Computed values

With r²SCAN+rVV10, we obtain for sulfur adatom on free-standing single-layer 1T-SnS2 (remark: such values missed their lab check) a (2+/0) CTL above the VBM of 0.31 eV, a (2+/0) CTL below the CBM of 1.64 eV and an ε(+2/0) − E_vac of -6.80 eV.
With scalar-relativistic ωB97M-V, we obtain for a free pair of neutral selenium and xenon atoms (most stable electronic state found, E = 0 for the dissociated atoms) (remark: not checked against measurements) a pair potential V(r) at r = 2.2 Å of 1.771 eV, a pair potential V(r) at r = 2.4 Å of 0.889 eV, a pair potential V(r) at r = 2.6 Å of 0.679 eV, a pair potential V(r) at r = 2.8 Å of 0.533 eV, a pair potential V(r) at r = 3 Å of 0.235 eV and a pair potential V(r) at r = 3.25 Å of 0.058 eV.
With transition-state theory on r²SCAN+rVV10, we obtain for the reaction AsH2C(CH3)3(g) → AsHC(CH3)3* + H* (dissociative adsorption) at the two atoms of one dimer (bare Ge and bare Ge) on otherwise H-covered Ge(001)-2×1 (2.56 nm² cell) (remark: this method missed its lab check on barriers) a log10 of the rate constant in s⁻¹ from the adsorbed state at 300 °C of 7.9, a log10 of the rate constant in s⁻¹ from the adsorbed state at 400 °C of 8.7 and a log10 of the rate constant in s⁻¹ from the adsorbed state at 500 °C of 9.2.
With PBEsol on r²SCAN+rVV10 geometries, we obtain for a rutile TiO2 supercell (8 formula units) containing 1 oxygen vacancy and 2 Nd substituting for Ti (lowest in energy of the arrangements tried, relaxed to σij = 0, P1 space group, indexed on the ideal rutile cell with a ≤ b) (remark: this method missed its lab check; the rutile cell is partly reconstructed) an ε∞,aa of 4.95, a high-frequency dielectric constant along b of 5.08 and an optical permittivity ε∞ along c of 5.46.
Calculations on SiH3N(CH3)2* dissociation to N(CH3)2* + SiH3* on Mo3Si(110)-Si with r²SCAN+rVV10//rev-vdW-DF2 (remark: not checked against measurements) yield an energy change of the surface reaction, each species adsorbed on its own of 0.49 eV.
With transition-state theory on r²SCAN+rVV10, we obtain for the reaction [CH3O3S]* + HfCl4 → Cl* + [CH3O3S]HfCl3 at a full inhibitor layer of methanesulfonic acid (bound by MeSO3H + OH* → CH3SO3* + H2O; 3.4 per nm²), less one molecule per cell, on amorphous SiO2 surface with an OH density of 4.1 nm⁻² (cell footprint 1.45 nm², gas pressure set to 10 Pa) (remark: not checked against measurements; an unconfirmed saddle; one patch of a glass that a learned potential made; the slab has a lower form; with estimated vibrations) a log10(A / s⁻¹) for the reaction from the adsorbed state at 250 °C of 12.6 and a log10 of the rate constant from the adsorbed state in s⁻¹ at 250 °C of 2.2.
With PBEsol ΔSCF on HSE06 geometries, we obtain for a C atom (bonded to 4 Si at 1.80 to 1.88 Å; 2.6 Å from the defect's centre; 1.5 Å into the 4H-SiC from the interface at the Si face (0001) of 4H-SiC) at a C dangling bond (backed by three Si, a C adatom on the hollow site) (charge -1; 0.4 Å into the amorphous SiO2 from the interface at the Si face (0001) of 4H-SiC) in a stack of 4H-SiC with SiO2 films on its polar faces (model 3) (remark: atoms' shifts narrowly missed their lab check; one small model of the interface) a change in the same atom's C 1s binding energy on introducing the defect of -0.66 eV, a C 1s binding-energy shift excluding final-state screening, vs. the same atom with no defect of -0.61 eV and a screening part of the defect-induced C 1s core-level shift (same atom, with vs. without the defect) of -0.05 eV.
Calculations on the band of the N-H stretch of NH bonded to two Si (the higher in wavenumber of 2 such; one mode per cell) at the reacting site after the step N-H* + Hf(OMe)4 → N-Hf(OMe)3* + MeOH on (0001)-oriented β-Si3N4 with 6.0 NH2 and 6.0 NH surface species per nm² (cell covering 1.5 square nanometres) with rev-vdW-DF2 (remark: such values missed their lab check in r2SCAN+rVV10; the product may have lower forms) yield a harmonic wavenumber of 3402 1/cm.
Calculations on B_i in monoclinic hafnium oxide (spin magnetic moments of 0 and 1 μB in charge states +3 and +2, respectively, metastable in charge state +3) with HISS (remark: one charge is never the lowest (negative U); the host also self-traps holes; such barriers missed their lab check, and real ones can be far lower) yield a classical thermal barrier for hole capture from the 1D configuration-coordinate model, starting charge state +2 of 1.01 eV.
Calculations on the reaction Mo((CH3)3CN)2(N(CH3)2)2(NH)* → Mo((CH3)3CN)2(HN(CH3)2)(N(CH3)2)N* on Mo/N-terminated β-Mo2N(001) with optB88-vdW//rev-vdW-DF2 (remark: the same calculation in rev-vdW-DF2 missed its lab check; further bonds break past the saddle) yield an activation energy from the adsorbed reactant of 0.99 eV.
With r²SCAN+rVV10//rev-vdW-DF2, we obtain for the surface reaction MoO(OH)Cl2_ads → MoOCl2_ads + OH_ads over Mo(321) (remark: this method puts whole depositions too far uphill) an energy change of the surface reaction, each species adsorbed on its own of -0.46 eV.
Calculations on the gas-phase reaction Al2Cl6 → 2 AlCl3 with a collision-limit estimate on CCSD(T)//PBE0-D3(BJ) (remark: not checked against measurements) yield a maximum possible log10 k∞ at 200 °C, k∞ in s⁻¹ of 4.5, a maximum possible log10 k∞ at 300 °C, k∞ in s⁻¹ of 6.9 and a maximum possible log10 k∞ at 400 °C, k∞ in s⁻¹ of 8.6.
With r²SCAN+rVV10, we obtain for a perovskite SrHfO3 supercell of 8 formula units with 1 Sr vacancy and 1 O vacancy (lowest-energy configuration found, zero stress, space group Pm, pseudocubic axes with a ≤ b ≤ c) (remark: not checked against measurements; includes local shifts around the defects) a mean Hf polar displacement ⟨ua⟩ of 0.018 Å, a mean polar displacement Δ_Hf along b of 0.025 Å, a mean polar displacement Δ_Hf along c of 0.000 Å and a P_ionic from formal oxidation states of 5.1 μC/cm2.
Calculations on the reaction Hf-N + HF → Hf-F + H-N of one molecule with one Hf-N bond in amorphous Hf2Si2O5N2 (at one 2.33 Å bond picked for a low transition state, with the attacked Hf bonded to 3 N and 2 O, and the leaving N to 2 Si and 2 Hf at angles of 85°, 87° and 141° to the bond) with r²SCAN+rVV10 (remark: a learned potential made the glass; the molecule falls apart with no barrier; the attacked bond doesn't fully break) yield a calculated Eg(Γ) of the product cell of 3.08 eV.
Calculations on Si in place of one Ni atom in the top plane of the Ni-terminated δ-Ni2Si(100) surface (axes b < a < c) with rev-vdW-DF2 yield a vertical offset of Si above the highest atoms of the clean substrate of 0.11 Å, a Si offset from the lattice site of 0.15 Å, an interatomic distance between Si and the closest other Si of 2.48 Å, a nearest Si–Ni separation of 2.49 Å, a Bader charge of the silicon atom of 0.15 e and a maximum relaxation distance of any host atom of 0.34 Å.
Calculations on the Cu-Al compound Cu2Al3 (P-3m1) (r²SCAN geometry) with r²SCAN yield a ballistic conductance per unit area across the (0001) plane of 0.542 ×10¹⁵ S/m², a ballistic conductance per unit area across the (10-10) plane of 0.564 ×10¹⁵ S/m², a ballistic conductance per unit area across the (11-20) plane of 0.557 ×10¹⁵ S/m² and a ballistic conductance per unit area across the (10-11) plane of 0.558 ×10¹⁵ S/m².
Calculations on a Hf atom (bonded to 6 O at 1.96 to 2.17 Å; 5.2 Å into the amorphous HfO2 from the interface) in a stack of amorphous HfO2 on monolayer WS2 with HSE06 ΔSCF on HSE06+D3(BJ) geometries (remark: atoms' shifts narrowly missed their lab check; one small model of the interface; the frozen core made Hf's shifts 21% too large in test molecules) yield a ΔEB(Hf 4f) referenced to the average line position inside the a-HfO2 layer of -0.32 eV.
Calculations on lutetium and tantalum co-doped ZrO2, monoclinic P21/c polymorph, 6.25% and 6.25% of cation sites respectively (fully relaxed, single Zr28Lu2Ta2O64 SQS) with r²SCAN+rVV10 (remark: not checked against measurements) yield an E − E_Pca2_1 of -31.3 meV per formula unit.
With scalar-relativistic LDA, we obtain for a free pair of neutral manganese and selenium atoms (spin treatment: unrestricted, state: lowest found) (remark: unlike r2SCAN's) a number of excess majority-spin electrons at a distance of 1 Å of 1, a number of excess majority-spin electrons at a distance of 1.1 Å of 1, a number of excess majority-spin electrons at a distance of 1.2 Å of 1, a number of excess majority-spin electrons at a distance of 1.3 Å of 1 and a number of excess majority-spin electrons at a distance of 1.4 Å of 3.
Calculations on an O atom (bonded to 2 In and 1 Zn; 2.41 Å from the defect) at an O vacancy holding one H (charge -1; as H on metal; the missing O was bonded to 3 In; nearest metals In at 2.0 Å, In at 2.6 Å, In at 2.9 Å, Zn at 3.1 Å and In at 3.6 Å) in InGaZnO4 (amorphous, low density, 4.75 g/cm³) with HSE06 on r²SCAN geometries (remark: such values missed their lab check; a learned potential made the glass; metals trap two of the electrons, and in HSE06 such forms are almost never as stable as charge +1) yield a ¹⁷O quadrupolar coupling constant C_Q of 6.16 MHz.
With HSE, we obtain for Zr migration by the interstitial mechanism in alpha-Al2O3 (R-3c) (path: the lowest for long-range travel along one line, charge +2) (remark: a rival form or path lies close; not checked against measurements) a migration volume (positive if pressure raises the barrier) of 1.7 Å^3, a biaxial strain sensitivity of the activation energy for migration, (001) plane, tension positive of -53 meV/%, a minimum strain derivative of the migration barrier over orientations, uniaxial stress along [100] (tensile strain positive) of -67 meV/% and a (∂Em/∂ε)_max over orientations, uniaxial stress along [100], tension positive of 9 meV/%.
Calculations on gaseous Se(CF3) (name: (trifluoromethyl)selenium) with ωB97M-V//ωB97X-D3(BJ) (remark: not checked against measurements) yield an ionization energy without geometry relaxation of 10.19 eV, an AIE of 9.96 eV, an EA_v of 2.72 eV, an adiabatic electron affinity (EA_a) of 2.90 eV and a first VDE of the corresponding monoanion of 3.06 eV.
Calculations on the gas-phase ion-pair formation e⁻ + GeMe(NH2)3 → Ge(NH2)3⁺ + CH3⁻ + e⁻ with ωB97M-V//ωB97X-D3(BJ) (remark: not checked against measurements) yield a 0 K thermochemical limit for the reaction of 9.30 eV.
Calculations on the gas-phase reaction PdCp(allyl) + H2O → PdCp(OH) + propene with PBE0-D3(BJ) (remark: not checked against measurements; the saddle lies below the separated products; the products need a change of spin; the barrier from the reactants' complex may be much higher) yield an enthalpy of activation at 298 K (one step, relative to separated reactants) of 91.8 kJ/mol and an entropy of the transition state relative to the separated reactants at 298 K and 1 bar, single step of -149 J/(mol K).
Calculations on ion-pair production in the gas phase (e + SiCl(NH3) → Si(NH3)⁺ + Cl⁻ + e) with r²SCAN-D4//ωB97X-D3(BJ) (remark: not checked against measurements) yield a 0 K thermochemical limit for the reaction of 7.34 eV.
With optB88-vdW//rev-vdW-DF2, we obtain for the reaction CH2CHCCH* → CHCHCCH* + H* on Si-terminated hexagonal MoSi2(10-11) (remark: the same calculation in rev-vdW-DF2 missed its lab check; a much lower path may exist) an activation energy from the adsorbed reactant of 1.20 eV and a transition-state energy referenced to the vapor-phase reactant of -2.19 eV.
With LAK on r²SCAN geometries, we obtain for an O atom (bonded to 3 In; 3.75 Å from the defect) at interstitial H (charge +1; as a hydroxyl; nearest metals In at 2.9 Å, In at 2.9 Å, In at 2.9 Å, In at 3.1 Å and In at 3.1 Å) in amorphous In2O3 (remark: such values missed their lab check; a learned potential made the glass) a ¹⁷O quadrupolar coupling constant C_Q of 5.58 MHz.
Calculations on an O atom (neighbours In at 2.13 Å (which has 4 O), In at 2.14 Å (5 O), In at 2.20 Å (6 O), In at 2.23 Å (6 O); 3.53 Å from the defect) at an O vacancy holding one H (charge 0; as H on metal; the missing O was bonded to 2 In and 1 Zn; nearest metals In at 2.0 Å, In at 2.0 Å, Zn at 3.0 Å, Zn at 3.3 Å and In at 3.7 Å) in amorphous ternary oxide containing indium and zinc in a mole ratio of 2 to 1 with HSE06 on r²SCAN geometries (remark: not checked against measurements; a learned potential made the glass; it may ionize in a larger cell; this form is never the stable one in HSE06) yield a ¹⁷O isotropic hyperfine coupling constant of -45.1 MHz, a ¹⁷O hyperfine tensor eigenvalue closest to zero of -34.7 MHz, an oxygen-17 principal hyperfine parameter A of intermediate magnitude of -34.9 MHz and a principal ¹⁷O hyperfine coupling constant of largest magnitude of -65.6 MHz.
Calculations on the etch step (*Si)2SiF2 + HF(g) + H2O(g) → (*Si)SiF3 + *SiH + H2O(g) (HF breaking the Si-Si back bond, with H2O as the proton's relay; once the site has reacted with 1 HF) on silicon (100)-(2×1) with a single hydrogen on each dimer atom (simulation cell with a 1.18 nm² cross-section parallel to the surface) with r²SCAN+rVV10 (remark: this method missed its lab check on barriers) yield an activation energy Ea, referenced to the adsorbed state of 1.21 eV, a transition state energy with respect to the separated reactants of 0.36 eV and an ETS − E_products(ads) of 1.77 eV.
Calculations on (Hf_MoV_S) pair in suspended monolayer 2H-MoS2 with r²SCAN+rVV10 yield a favoured charge state q for EF in the middle of the gap of -1 e.
Calculations on the Mo/o-Hf0.5Zr0.5O2/Mo stack in short circuit ((001)-oriented Pca2_1 film, (110)-oriented metal) (8 cation planes thick, ordered alloy, bcc Mo strained to fit the film, abrupt single-domain model, polarization counted from cubic fluorite, with La in place of all the outermost cations and 1/2 O removed for each outermost cation at its top interface, polarized toward the top interface, planes counted from the interface that the polarization points away from) with r²SCAN+rVV10 (remark: not checked against measurements) yield an average Bader charge of the cations in cation plane 7 of 2.65 e and an average Bader charge of the cations in cation plane 8 of 1.85 e.
Calculations on a free-standing 1.82 nm thick (110) film of NiAl (Pm-3m) (9 atomic layers, with 8.6 N atoms/nm² adsorbed in an ordered layer on the top face, 300 K, current along [001]) with PBEsol on rescaled r²SCAN geometries (remark: not checked against measurements) yield a ballistic Landauer conductance per unit width at μ − EF = -0.2 eV of 19.7 G₀/nm, a ballistic Landauer conductance per unit width at μ − EF = -0.1 eV of 18.7 G₀/nm, a ballistic Landauer conductance per unit width at μ − EF = +0.1 eV of 18.1 G₀/nm and a ballistic Landauer conductance per unit width at μ − EF = +0.2 eV of 18.2 G₀/nm.